According to PBEsol, vanadium at the Ta position in TaPdCu4 (No. 216) (1 in 4) has a DOS spin polarization near EF of 10.87 %, a cell spin magnetic moment of 1.938 μB and a maximum spin magnetic moment on a single atom of 1.706 μB.
At the HSE06 level, neutral antisite Ti on the Mg sublattice (site 2 of 2) in Mg7TiH16 (No. 225) (24-atom cell) (remark: doubtful) shows a DOS spin polarization near EF of -34.77 %.
At the PBEsol level, a (101) slab of DyCuOSe (No. 129) (3.5 Å film) (remark: not the ground state) shows a DOS spin polarization near EF of -95.78 %.
At the WC level, the (010) surface of Fe2CoNi3 (Cmmm) (10.4 Å film) (remark: doubtful) shows a DOS spin polarization near EF of -72.46 %.
According to PBEsol, a neutral Pd vacancy in Heusler ErPd2In (32-atom cell) has a DOS spin polarization near EF of -70.95 % and a maximum spin magnetic moment on a single atom of 2.607 μB.
At the r²SCAN+D3(BJ)-ATM level, B at the C position (next to 3 V and 3 Zr) in Zr3VIn2C2 (No. 156) (1 in 8) shows a DOS spin polarization near EF of 5.10 % and a maximum spin magnetic moment on a single atom of 1.161 μB.
According to r²SCAN, Ba2Cu2CoO2S2 (I4/mmm) (remark: doubtful) has a DOS spin polarization near EF of -68.72 %.
At the GAM level, a neutral Ta vacancy in Ta2WCo9 (P4/mmm) (48-atom cell) shows a DOS spin polarization near EF of -73.93 % and a maximum spin magnetic moment on a single atom of 1.261 μB.
At the r²SCAN level, the (010) surface of W2MoVO8 (Cmmm) (3.4 Å film) (remark: doubtful) shows a DOS spin polarization near EF of 7.36 % and a maximum spin magnetic moment on a single atom of 1.951 μB.
At the r²SCAN level, In at the vanadium position in α-Sr2VO4 (No. 139) (1 in 5) shows a DOS spin polarization near EF of 96.69 %, a cell spin magnetic moment of 3 μB and a maximum spin magnetic moment on a single atom of 0.635 μB.
At the PBEsol level, SmAgPb (P63mc) shows a DOS spin polarization near EF of 85.20 % and a maximum spin magnetic moment on a single atom of 5.630 μB.
According to PBEsol, a substitutional Cr impurity in α-elemental tin (No. 227) (1 in 32) (remark: doubtful) has a DOS spin polarization near EF of 25.21 % and a cell spin magnetic moment of 3.01 μB.
According to rVV10, ZrTaNbMoS8 (Pmm2) has a DOS spin polarization near EF of 12.78 %, a modulus of rigidity (Hill average) of 23.05 GPa, a Young's modulus (Voigt–Reuss–Hill average) of 59.97 GPa, a highest zone-center phonon frequency of the computed cell of 376.0 cm⁻¹, a maximum spin magnetic moment on a single atom of 0.410 μB and a mixing enthalpy with respect to Pmm2 ZrTa2MoS8 and Pmm2 ZrNb2MoS8 of 1.854 meV/atom.
According to r²SCAN, a (010) slab of Fe4Pd3Ni (No. 12) (6.8 Å film) (remark: doubtful) has a DOS spin polarization near EF of -60.15 %.
According to PBEsol, a neutral Au vacancy (site 2 of 5) in MnAu12Ag3 (No. 123) (32-atom cell) has a DOS spin polarization near EF of -9.64 %, a cell spin magnetic moment of 8.798 μB and a maximum spin magnetic moment on a single atom of 4.166 μB.
According to r²SCAN, the (100) surface of EuAu2Ge2 (I4/mmm) (8.8 Å film) has a DOS spin polarization near EF of 55.40 % and a maximum spin magnetic moment on a single atom of 6.546 μB.
At the r²SCAN level, the (110) surface of CoAg3Zn4 (P4/mmm) (6.0 Å film) shows a DOS spin polarization near EF of -12.80 % and a maximum spin magnetic moment on a single atom of 1.743 μB.
According to r²SCAN, a sheet of CoSeBr (Pmmn) (2 layers) (remark: doubtful) has a DOS spin polarization near EF of 35.92 %.
At the LDA level, a nanosheet of MnCoTe2 (No. 115) (1 layer) (remark: doubtful) shows a DOS spin polarization near EF of -10.14 %.
At the HSE06 level, Nb substituting for In in Ni3In (P63/mmc) (1 in 6) (remark: doubtful: the average over energy may be far from the value at the Fermi level itself, and can even change the other way) shows a DOS spin polarization near EF of -16.73 %.
At the r²SCAN level, neutral antisite Ti on the Cu sublattice in Ti2Ir2NiCuAl2 (No. 115) (32-atom cell) shows a DOS spin polarization near EF of -5.57 %.
According to r²SCAN+D3(BJ), TaW2ReSe8 (No. 25) has a DOS spin polarization near EF of 7.00 %, a maximum spin magnetic moment on a single atom of 0.382 μB and a ν_VRH of 0.208.
At the PBEsol level, a (010) slab of Co5PdNi6 (No. 65) (15.7 Å film) (remark: doubtful) shows a DOS spin polarization near EF of -79.35 %.
According to PBEsol, a (100) slab of Fe3Pt4Ni2 (No. 12) (7.8 Å film) (remark: doubtful) has a DOS spin polarization near EF of -47.14 %.
According to r²SCAN, Co at the Cu position in Pd7Cu (No. 225) (1 in 4) has a DOS spin polarization near EF of -31.06 % and a maximum spin magnetic moment on a single atom of 2.407 μB.
According to r²SCAN, Pb at the Co position in C15 TiCo2 (No. 227) (1 in 16) has a DOS spin polarization near EF of -30.98 %, a cell spin magnetic moment of 14.01 μB and a maximum spin magnetic moment on a single atom of 1.548 μB.
At the PBEsol level, a (101)-oriented slab of MnFe2Al3 (about 8 Å thick ({310} on the underlying cubic axes)) (remark: doubtful) shows a DOS spin polarization near EF of -46.14 %.
According to HISS, the (110) surface of MnRh2Ga (Fm-3m) (6.3 Å film) (remark: doubtful) has a DOS spin polarization near EF of -30.55 %.
At the r²SCAN+rVV10 level, the (110) surface of MnPd2Sn (Fm-3m) (8.9 Å film) (remark: doubtful) shows a DOS spin polarization near EF of -14.93 %.
According to PBEsol, a (010) slab of CoPt5 (No. 65) (5.8 Å film) (remark: doubtful) has a DOS spin polarization near EF of -36.58 %.
At the r²SCAN level, the (101) surface of Fe5Co4Pd (P4/m) (10.4 Å film) (remark: doubtful) shows a DOS spin polarization near EF of -52.38 %.
According to r²SCAN, Mn at the Au position (next to 9 Au and 3 Sn) in Au5Sn (No. 155) (1 in 20) has a DOS spin polarization near EF of -10.70 % and a maximum spin magnetic moment on a single atom of 4.438 μB.